the reaction SiH* → H* + Si* on Mo(111) / r²SCAN+rVV10//rev-vdW-DF2 (remark: the same calculation in rev-vdW-DF2 missed its lab check) / transition-state energy relative to the adsorbed reactant 0.15 eV
Ru(PF3)_ads → Ru_ads + PF3_ads on ruthenium (0001) / r²SCAN+rVV10//rev-vdW-DF2 (remark: the same calculation in rev-vdW-DF2 missed its lab check; a bond is so stretched that an adsorbate may be little more than its pieces; a ligand is bound by another atom than usual) / transition-state energy relative to the adsorbed reactant 0.52 eV